First-principles data

Ag3AuY2(110) (No. 99), film thickness 10.4 Å | DFT-HSE06 | calculated E_gap 0.0 eV
ZnMoN2 (P63/mmc), (11-20) surface, 7.2 Å film | r²SCAN+rVV10 (remark: doubtful: the gap is so narrow that the bands may be crossed or inverted) | calculated E_gap 0.1 eV
IrLaGe(001) (No. 198), film thickness 12.9 Å | DFT-HSE06 | calculated E_gap 0.0 eV; vs expt.: bulk IrLaGe (tI12 (LaPtSi), I41md): band gap = 0 eV (a metal, no gap)
Al3Pd4La (No. 12) | mBEEF | calculated E_gap 0.0 eV
Pt5Co3(110) (No. 123), film thickness 7.6 Å | DFT-HSE06 | calculated E_gap 0.0 eV
NiCu3Te2Se2 (No. 35) | DFT-HSE06 | calculated E_gap 0.0 eV
GaAl3S4Se2 (No. 8) | DFT-HSE06 | calculated E_gap 3.6 eV
W2Ta2O11 (No. 166), atomically thin sheet, 1 layer thick | rVV10 | calculated E_gap 2.9 eV
HgCu2SiSeTe3(010) (No. 8), film thickness 4.3 Å | DFT (LDA) (remark: doubtful: the cells may differ in a second way, such as a distortion that only some of them made, so their differences needn't come from the stated change) | calculated E_gap 0.7 eV
Ag2TiHf(110) (No. 99), film thickness 4.7 Å | rev-vdW-DF2 | calculated E_gap 0.0 eV
AlAuNiHf(10-10) (No. 164), film thickness 7.3 Å | HISS | calculated E_gap 0.0 eV
Rh4Ir, (110) thin film, slab thickness ca. 8 Å, Miller indices {210} in the underlying cubic lattice, Co substitution at the outermost Rh positions | DFT-PBEsol | calculated E_gap 0.0 eV
Pd11NiCo2Sb2 (No. 139) | DFT-r2SCAN | calculated E_gap 0.0 eV
Mo5S7SeTe2 (Cm) | HISS | calculated E_gap 1.4 eV
Au2CaGeS4 (No. 23) | r²SCAN+rVV10 | calculated E_gap 1.4 eV
Pd2ScLa(110) (No. 123), film thickness 4.8 Å | DFT-HSE06 | calculated E_gap 0.0 eV